Calculated properties

## orthorhombic VCaO$_{3}$ [Pnma]
r²SCAN+SOC results
N(E) within ~0.4 eV of E$_{F}$: 0.369 states/eV per atom

## monoclinic Zn$_{2}$CuRu [C2/m], neutral point defect v$_{\mathrm{Ru}}$, 36-atom cell, from the pure elements
r2SCAN results
E$_{f}$: 1.01 eV

## monoclinic Zr$_{2}$Y$_{2}$O$_{7}$ [C2/m], (010) face, 9.4 Å film
LDA results
remark: doubtful: it includes the strain energy of another functional's geometry
specific surface energy: 1.41 J m⁻²

## Ru5AuGa6 [Immm], neutral Au-on-Ru antisite (site 2 of 3), 24-atom cell
r²SCAN+SOC results
N(E) within ~0.4 eV of E$_{F}$: 0.240 states/eV per atom

## tetragonal Fe$_{3}$MnSe$_{4}$ [P$\bar{4}$2m], point defect Te$_{\mathrm{Se}}$, 1 in 16
PBEsol results
N(E) within ~0.4 eV of E$_{F}$: 0.970 states/eV per atom
spin polarisation in the vicinity of the Fermi level: -26.98 %
total spin moment m$_{s}$ of the cell: 0.911 μB
largest local magnetic moment (spin contribution): 2.308 μB

## rhombohedral AlZnAsS [R3m]
r2SCAN results
m$_{e}$*: 0.20 m_0

## trigonal Ta$_{2}$BaO$_{6}$ [P$\bar{3}$1m], point defect Ru$_{\mathrm{Ta}}$, 25% Ru
PBEsol+SOC results
computed occupied-unoccupied gap: 0.365 eV

## cubic Zn$_{3}$Ni$_{2}$Ge [Fd$\bar{3}$m], point defect Mn$_{\mathrm{Ni}}$, 1 in 8
PBEsol+DMFT results
long-time d-shell moment in the paramagnet (maximum over sites): 1.920 μB
largest instantaneous d-electron local moment: 2.576 μB

## Ni2CuGe4 [R-3m], (0001) surface, 16.2 Å film
PBEsol results
E$_{vac}$ − E$_{F}$: 4.39 eV

## hexagonal In$_{3}$AuYb$_{3}$Ge$_{2}$ [P$\bar{6}$2m], (10$\bar{1}$0) face, 18.9 Å film
PBEsol results
E$_{vac}$ − E$_{F}$: 3.27 eV

## L12 Rh$_{3}$Ti, point defect Al$_{\mathrm{Ti}}$, 1 in 8
r2SCAN results
N(E) within ~0.4 eV of E$_{F}$: 0.827 states/eV per atom

## Sr3VN3 [Cmcm], neutral Sr vacancy (site 2 of 2), 28-atom cell
r2SCAN results
computed largest energy gap near the Fermi level: 0.314 eV
computed occupied-unoccupied gap: 0.191 eV